{"compound": "Pb5Po2S3", "space_group": "R-3m", "method": "r2SCAN+rVV10", "enthalpy of formation [eV/atom]": -0.46}
{"compound": "Gd2MoO5", "space_group": "P42/m", "method": "r2SCAN meta-GGA", "enthalpy of formation [eV/atom]": -3.12}
{"compound": "Mo5S12", "space_group": "P622", "method": "rev-vdW-DF2", "mean atomic volume [Å^3/atom]": 31.0}
{"compound": "NO5P", "space_group": "P21", "method": "r2SCAN+rVV10", "ρ [g cm⁻³]": 2.39, "decomposition energy ΔEd (compound minus competing phases) [meV/atom]": 14, "E_coh [eV/atom]": 4.40}
{"compound": "Li4PbO4", "space_group": "Cmcm", "method": "r2SCAN meta-GGA", "net magnetization [μ_B/atom]": 0.00}
{"compound": "CuIrO3", "space_group": "P21212", "method": "r2SCAN meta-GGA", "mean atomic volume [Å^3/atom]": 10.8}
{"compound": "Mn2Te5Y2", "space_group": "Cm", "method": "r2SCAN+rVV10", "decomposition energy ΔEd (compound minus competing phases) [meV/atom]": 23}
{"compound": "Fe3Ta", "space_group": "Cmcm", "method": "r2SCAN meta-GGA", "mean atomic volume [Å^3/atom]": 12.9}